First-principles data

According to r2SCAN molecular dynamics, the recoil ejection of AlCl from the surface of surface obtained by adding 3.6 Cl atoms per nm² to bare Al(111) (kick along the outward normal to the group fragment of 1 Al and 1 Cl as a whole with ligands that it shared with its neighbours, which has 8 Al-Al and 1 Cl-Al bonds to the surface and whose Al lies 3.55 Å below the highest atom, 0.83 nm² cell at 0 K, one trajectory after a recoil of 4.001 eV) has a kinetic energy of the fragment of 1 Al and 1 Cl along the normal (at 159.52 fs) of 0.57 eV, a kinetic energy of the fragment of 1 Al and 1 Cl along the normal (at 198.48 fs) of 0.44 eV, a kinetic energy of the fragment of 1 Al and 1 Cl along the normal (at 245.23 fs) of 0.38 eV and a kinetic energy of the fragment of 1 Al and 1 Cl along the normal (at 288.08 fs) of 0.44 eV.